Calculations on a defect pair of a substitutional S impurity and a C interstitial defect in Si (elemental silicon) (charge +1, Cs symmetry, local vibrational mode: the highest of 2) with PBEsol at r2SCAN's lattice yield a harmonic frequency calculated in the 64-atom host supercell with one k-point of 858 cm^-1. With rev-vdW-DF2, we obtain for the band of the C-H stretch of CH bonded to two C and Ir (the lower in wavenumber of 2 such; one mode per cell) at the reacting site after the step RuCp2 → Ru(C5H5)* + C5H5* on Ir(111), with a quarter layer of O in fcc hollows (2×2) (1.0 nm² cell) (remark: such values missed their lab check in r2SCAN+rVV10; the product may have lower forms) a harmonic frequency of 3038 cm^-1.